DFT results

Formula  Space group  System  Method  Remark  Result
rhombohedral yttrium oxyfluoride  R-3m  Co on the Y site  r²SCAN  -  Q_Bader(Co), q = +1 1.75 e; Q_Bader(Co), q = 0 1.62 e; Q_Bader(Co), q = -1 1.35 e; Q_Bader(Co), q = -2 0.76 e; Q_Bader(Co), q = -3 0.31 e
ordered PbZr0.5Ti0.5O3  R3m  Co on the Zr site  r²SCAN  this charge state isn't settled  Q_Bader(Co), q = +4 1.70 e; Q_Bader(Co), q = +1 1.72 e; Q_Bader(Co), q = 0 1.65 e; Q_Bader(Co), q = -1 1.48 e; Q_Bader(Co), q = -2 1.36 e; Q_Bader(Co), q = -3 1.04 e
YAG (YAG)  Ia-3d  Co on the Y site  r²SCAN  this charge state isn't settled  Q_Bader(Co), q = +3 1.70 e; Q_Bader(Co), q = +2 1.69 e; Q_Bader(Co), q = +1 1.73 e
bare CoO(100)  -  top Co atom (originally bonded to 5 O) carrying 1 CF3COO (the surface has 1 H on its O atoms), 1.42 nm² cell  r2SCAN+rVV10  -  net Bader charge on the Co atom 1.34 e; overall QTAIM (Bader) charge of the ligands -0.84 e; distance the Co atom is displaced outwards 0.10 Å; bond length from the Co atom to its nearest bonded surface atom 2.05 Å; number of bonds still linking the Co atom to the surface 4
ordered Mg0.5Zn0.5O  Pmc21  Co interstitial defect, an ordered alloy  r²SCAN  this charge state isn't settled  Q_Bader(Co), q = +3 1.31 e